r²SCAN run on fcc Rh Σ9 (221)[1-10] symmetrical tilt grain boundary with Ta impurity, solute coverage of one atom per 0.87 nm² (remark: not checked against measurements; the host has moments that may be an artifact) finished: free-surface segregation energy from a substitutional site in bulk Rh (negative if bound) (solute at its most stable site on either fracture surface) = -0.43 eV